First-principles data

## bare (100) face of TiN, H2 adsorbed on a full inhibitor layer of thiophene (bound by thiophene → C4H3S* + ½ H2; 3.9 per nm²), 1.78 nm² periodic slab model
r2SCAN+rVV10 results
remark: this method missed its lab check on layers' densities and losses
molecular E_ads, negative for exothermic adsorption: -0.23 eV

## amorphous HfO2 surface bearing 6.7 OH groups per nm², HfCl4 adsorbed on a full inhibitor layer of methanethiol (bound by MeSH + OH* → CH3S* + H2O; 3.3 per nm²), less one molecule per cell,, 1.19 nm² periodic slab model
rev-vdW-DF2//r2SCAN+rVV10 results
remark: not checked against measurements; one patch of a glass that a learned potential made
molecular E_ads, negative for exothermic adsorption: -1.25 eV

## bare W(110), W(CO)6 adsorbed on a full inhibitor layer of (dimethylamino)trimethylsilane (bound by SiMe3(NMe2) → SiC5H14N* + ½ H2; 2.0 per nm²), 1.48 nm² cell
optB88-vdW//r2SCAN+rVV10 results
remark: not checked against measurements
molecular E_ads, negative for exothermic adsorption: -0.62 eV

## bare Mo(110) surface, MoCl5 adsorbed on a full inhibitor layer of iodoethane (bound by EtI → C2H5* + I*; 2.6 per nm²), less one molecule per cell,, 1.54 nm² periodic slab model
r2SCAN+rVV10 results
remark: not checked against measurements; the inhibitors move aside, over an unknown barrier
molecular E_ads, negative for exothermic adsorption: -5.13 eV